Simulation summary

GaAu (No. 129) was studied in r²SCAN, where its out-of-plane (c-axis) ρλ product equals 11.89 10⁻¹⁶ Ω m².
alpha-Tl was studied in AM05, where its softest optical mode frequency at q = 0 (negative if unstable) equals 31.57 cm-1.